With optB88-vdW, we obtain for B(i)⁰ in SrCo2N2 (I4/mcm, tetragonal) (30-atom cell, from the pure elements) (remark: doubtful: it includes the strain energy of another functional's geometry) a formation energy of 0.86 eV. Calculations on Sn substituting for Fe in NaFeO2 (Pc) (1 in 8) with DFT (PBEsol) (remark: doubtful: it relaxed to a cell whose proportions differ from the given one's by over 8%) yield a net spin moment of the cell of 4 μB and a largest spin moment on one atom of 3.314 μB. With DFT-LDA, we obtain for a (10-10) slab of Sc6RuGa2 (P-62m, hexagonal) (19.8 Å film) a work function of 2.95 eV. With r2SCAN meta-GGA, we obtain for P(O) in a sheet of HPbOI (16.7% P) (remark: doubtful) a work function of 5.04 eV. With r²SCAN+SOC, we obtain for a (110) slab of Ir3ZnGa2 (P4/mmm, tetragonal) (4.3 Å film) (remark: doubtful: it includes the strain energy of another functional's geometry) a surface energy of 1.95 J/m2. With DFT (PBEsol), we obtain for Ga(Si) in Co3Si (I4/mcm, tetragonal) (1 in 8) a lattice constant a of 4.793 Å, a lattice constant c of 7.251 Å, a mean distance from the doped site to its 8 nearest neighbours of 2.392 Å and a change in volume per atom of 1.303 %. Calculations on a (010) slab of La2ScTiO6 (P21/c, monoclinic) (8.5 Å film) with PBEsol+DMFT yield a largest lasting moment of a d shell in the paramagnet of 0.918 μB and a largest instantaneous moment of a d shell of 1.345 μB. Calculations on a (001) slab of Ta3Ga2N (P4132, cubic) (5.2 Å film) with HSE06 hybrid DFT yield a density of states within about 0.2 eV of the Fermi level of 0.425 states/eV per atom. Calculations on WTi2VO8 (Cmmm) with DFT (PBEsol) (remark: not the ground state) yield a bulk modulus of 225 GPa. Calculations on Sb(Te) in ordered CdSe0.75Te0.25 (Amm2, orthorhombic) (1 in 4) with DFT (PBEsol) yield a substitution energy of 1.57 eV. With HSE06 hybrid DFT, we obtain for As(Bi) (site 2 of 4) in GeBi4S7 (Cm, monoclinic) (1 in 12) (remark: doubtful: it includes the strain energy of another functional's geometry) a substitution energy of 0.53 eV. Calculations on Rb(Sr) in rock salt SrO (1 in 16) with r2SCAN meta-GGA yield a lattice constant a of 5.193 Å, a mean distance from the doped site to its 6 nearest neighbours of 2.750 Å and a change in volume per atom of 1.363 %. With HSE12+SOC, we obtain for a (110) slab of La2PtN2 (I4/mmm, tetragonal) (10.5 Å film) a theoretical band gap of 0.50 eV. With AM05, we obtain for Sb(Bi) in MoBiF6 (R-3, rhombohedral) (1 in 4) a net spin moment of the cell of 12 μB and a largest spin moment on one atom of 2.538 μB. Calculations on a sheet of Ca2MnI6 (P-31m) (2 layers) with DFT-LDA yield an ionization potential of 6.00 eV. Calculations on Hf2Zr5TaON7 (P1, triclinic) (middle pair) with r2SCAN meta-GGA yield a density of states within about 0.4 eV of the Fermi level of 0.302 states/eV per atom. Calculations on V(N)⁰ in CaMn2NAs (Cmcm, orthorhombic) (30-atom cell) with r²SCAN+rVV10 (remark: doubtful) yield a net spin moment of the cell of 0.001 μB and a largest spin moment on one atom of 4.156 μB. Calculations on a (110) slab of MnFeNiGa (F-43m, cubic) (8.0 Å film) with HISS (remark: doubtful) yield a work function of 4.56 eV. Calculations on SrMoN3 (P1, triclinic) with mBEEF yield a theoretical widest gap near the Fermi level of 0.824 eV and a theoretical gap between filled and empty levels of 0.824 eV. With OFR2, we obtain for Ag4CuIn (Cm) a density of states within about 0.4 eV of the Fermi level of 0.290 states/eV per atom. With MGGAC, we obtain for GeSi11 (P31m, trigonal) a theoretical widest gap near the Fermi level of 1.069 eV and a theoretical gap between filled and empty levels of 1.069 eV. Calculations on LiAgInGaS4 (C2, monoclinic) with optB88-vdW yield a volume of 23.1 Å³/atom. Calculations on a (100) slab of W2NiP3 (C2/m, monoclinic) (18.2 Å film) with r2SCAN meta-GGA yield a mean distance to the nearest neighbour of 2.335 Å, a distance between the film's outermost nuclei of 16.97 Å and a shortest distance between two atoms of 2.234 Å. Calculations on Pb3Sn2SeTe4 (I4/mmm, tetragonal) with HISS yield a theoretical smallest direct gap of 0.418 eV and a hole mass (harmonic mean over directions) of 0.089 m_e. With r2SCAN meta-GGA, we obtain for Fe(Ta) in Ba2LaTaO6 (R-3, rhombohedral) (1 in 4) a lattice constant a of 6.094 Å, a lattice constant c of 14.77 Å, a mean distance from the doped site to its 6 nearest neighbours of 1.892 Å and a change in volume per atom of -2.264 %. Calculations on a (010) slab of Sr2SiO4 (Fddd, orthorhombic) (10.2 Å film) with DFT (PBEsol) yield a surface energy of 1.11 J/m2. Calculations on Vac(Fe)⁰ (site 3 of 3) in V2Fe3Pt3 (Pmmm, orthorhombic) (32-atom cell) with PBEsol+DMFT yield a largest lasting moment of a d shell in the paramagnet of 1.713 μB and a largest instantaneous moment of a d shell of 2.363 μB. Calculations on Fe5Ni (C2/m) with HSE06 hybrid DFT (remark: not the ground state; doubtful: it includes the strain energy of another functional's geometry) yield a formation energy of 0.33 eV/atom. Calculations on V(Ti)⁰ (next to 6 Al and 6 Ti) in Ti2CuAl3 (P3m1, trigonal) (24-atom cell, from the pure elements) with DFT (PBEsol) yield a formation energy of 2.28 eV. Calculations on a (110) slab of Rb2TeO2F4 (C2/m, monoclinic) (10.4 Å film) with r2SCAN meta-GGA yield an ionization potential of 5.96 eV. With PBEsol+DMFT, we obtain for MnFe3Al2B4 (Cm, monoclinic) a largest lasting moment of a d shell in the paramagnet of 0.777 μB, a largest instantaneous moment of a d shell of 1.986 μB and a mass enhancement of the quasiparticles of 2.174. Calculations on a (100) film of Sr2ZnPAs (about 14 Å thick (on the ordered crystal's own axes), with Sb for the outermost P) with HSE06 hybrid DFT (remark: doubtful: this k-mesh is coarse for a metal) yield a work function of 3.29 eV.